Simulation summary

At the DFT (r2SCAN) level, SnSrC (Ama2, #40) shows an atomic volume of 25 Å^3/atom.
At the r²SCAN+rVV10 level, AlInCuTe4 (C222_1, #20) shows an atomic volume of 31 Å^3/atom.